DFT results

With SCAN+rVV10, we obtain for ordered LiSn$_{0.5}$Ge$_{0.5}$S$_2$ [#8] (-1% (100) biaxial strain) an effective mass of electrons of 0.49 mₑ.